Task: estimate the DFT-r2SCAN result for a (001)-oriented surface of ZrTiC (zirconium titanium carbide) [C2/m] (10.8 Å film).
Answer: workfunction 3.22 eV

Q: What does DFT-HSE06 give for a (110)-oriented surface of HfZr₃CN₃ [P4mm] (9.1 Å film)?
A: The workfunction is 2.20 eV.

Q: What does TM give for a (101)-oriented surface of intermetallic Ta₂Rh₂In [I4/mmm] (9.3 Å film)?
A: The workfunction is 4.21 eV.

Q: What does DFT-HSE06 give for a (110) slab of intermetallic ZrTiCoPd (about 8 Å thick (on the ordered crystal's own axes), with Ir for the outermost Co)?
A: The workfunction is 4.02 eV.

Task: estimate the WC result for a (101)-oriented surface of intermetallic Ir₈Pt [I4/mmm] (13.9 Å film).
Answer: workfunction 5.37 eV

Q: What does DFT-PBEsol give for the (10-11) surface of FeRh4Si2 [R-3m] (10.4 Å film)?
A: The workfunction is 4.55 eV.

Q: What does DFT-r2SCAN give for a (112̄0)-oriented surface of intermetallic GdGa₂ [P6/mmm] (8.4 Å film)?
A: The workfunction is 4.31 eV.

Task: estimate the r2SCAN+rVV10 result for a sheet of Sn2Se3 [P-3m1] (1 layer) (remark: doubtful).
Answer: workfunction 5.07 eV

Q: What does vdW-DF-cx give for a (100)-oriented surface of intermetallic MgPt₂Al [I4/mmm] (8.2 Å film)?
A: The workfunction is 4.31 eV.

Q: What does DFT-PBEsol give for the (100) surface of YNiCuSi2 [I-4m2] (11.8 Å film)?
A: The workfunction is 4.31 eV.

Task: estimate the DFT-PBEsol result for the (100) surface of YNbIr2Sb2 [Pmn21] (8.9 Å film).
Answer: workfunction 4.02 eV

Q: What does DFT-HSE06 give for a (101̄0)-oriented surface of intermetallic LuRhSn [P6̄2m] (13.0 Å film)?
A: The workfunction is 3.90 eV.

Task: estimate the DFT-PBEsol result for a (101)-oriented surface of intermetallic Mg₂Y₃ [P4/mmm] (10.9 Å film).
Answer: workfunction 3.23 eV

Task: estimate the SOGGA result for a (110)-oriented surface of intermetallic FeNi₅ [P4/mmm] (3.5 Å film).
Answer: workfunction 4.86 eV

Q: What does HSEsol give for a (110)-oriented surface of PtGe₂ (platinum germanide) [Pnnm] (8.5 Å film)?
A: The workfunction is 4.37 eV.

Task: estimate the DFT-r2SCAN result for a (010) slab of FeCo₂B (iron cobalt boride) (about 10 Å thick).
Answer: workfunction 4.00 eV